- potassium tin antimonide KSnSb (P6₃mc, no. 186): r2SCAN and r2SCAN+rVV10 ωLO,max 178 1/cm
- orthorhombic vanadyl sulfate: r2SCAN+U √⟨u_a²⟩ of O at 298 K 0.101 angstrom, rms vibrational amplitude of O in the b direction at 298 K 0.113 angstrom, O c-axis RMS displacement at 298 K 0.094 angstrom
- SrAl12O19 (P63mc): DFT-r2SCAN static dielectric constant κ 10.7
- strontium niobium oxide Sr₆Nb₂O₁₁ (P1, no. 1): DFT-r2SCAN (remark: signs depend on the cell's orientation) electrooptic constant r22 -0.78 pm/V, electrooptic constant r21 -0.50 pm/V, electrooptic constant r62 -0.42 pm/V, electrooptic constant r32 0.33 pm/V, electrooptic constant r61 -0.31 pm/V, electrooptic constant r43 0.21 pm/V